DFT results

CCSD(T)//ωB97X-D3(BJ) run on SnHBr3 → SnHBr2 + Br (gas phase) (remark: not checked against measurements) finished: BDE at 0 K = 3.16 eV